r2SCAN meta-GGA run on (101) orthorhombic NiTiSi surface, terminated by TiSi over Ti finished: out-of-plane displacement of outer titanium atoms (positive away from the slab centre) = -0.15 angstrom, out-of-plane displacement of outer silicon atoms (positive away from the slab centre) = 0.04 angstrom
r2SCAN+U run on (100) MoCoBa₂O₆ surface (#225), terminated by half a plane of Ba over O finished: out-of-plane displacement of outer barium atoms (positive away from the slab centre) = -0.25 angstrom
r2SCAN meta-GGA run on (001) W₇Ta surface (#123), terminated by half a plane of TaW over 2 W finished: out-of-plane displacement of outer tantalum atoms (positive away from the slab centre) = -0.13 angstrom, out-of-plane displacement of outer tungsten atoms (positive away from the slab centre) = -0.24 angstrom
r2SCAN meta-GGA run on (101) Sn₂Rh₂Ca surface (#129), terminated by half a plane of Ca over RhSn finished: out-of-plane displacement of outer calcium atoms (positive away from the slab centre) = -0.52 angstrom